First-principles data

With HSE06 on r2SCAN geometries, we obtain for an In atom (neighbours O at 2.11, 2.12, 2.14, 2.19, 2.24 and 2.36 Å; nearest metal Ga at 3.00 Å; 5.23 Å from the defect) at an O vacancy (charge +1; the missing O was bonded to 1 In and 2 Zn; nearest metals Zn at 1.7 Å, In at 2.2 Å, Zn at 2.3 Å, Zn at 3.7 Å and In at 4.0 Å) in underdense amorphous InGaZnO4 of density 5.24 g/cm³ (remark: not checked against measurements; a learned potential made the glass; this method's Ga and In couplings were 30 to 70% too small in two measured radicals; the isotropic part lacks core polarization; this form is never the stable one in HSE06) an A_iso(¹¹⁵In) of 95.0 MHz, a smallest-magnitude principal value of the ¹¹⁵In hyperfine tensor of 90.0 MHz, a ¹¹⁵In HFCC (intermediate-magnitude principal component) of 91.0 MHz and a largest-magnitude eigenvalue of the In-115 hyperfine matrix of 105 MHz.